NaAg2Sb (Cmcm) | r²SCAN | mass density 6.34 g/cm³ | cohesion energy 2.55 eV per atom | DOS at the Fermi level 0.322 per eV per atom
SrNi2Ge2 (strontium nickel germanide) (I4/mmm) | r²SCAN | mass density 6.52 g/cm³ | energy above the convex hull of competing phases -16 meV atom⁻¹ | cohesion energy 4.29 eV per atom | DOS at the Fermi level 0.59 per eV per atom
Sc3MgN (scandium magnesium nitride) (Pm-3m) | r2SCAN+rVV10 | mass density 3.15 g/cm³ | energy above the convex hull of competing phases -1 meV atom⁻¹ | cohesion energy 4.78 eV per atom | DOS at the Fermi level 0.78 per eV per atom
intermetallic ScCuAu (Cmcm) | r²SCAN | mass density 9.80 g/cm³ | cohesion energy 4.34 eV per atom | DOS at the Fermi level 0.452 per eV per atom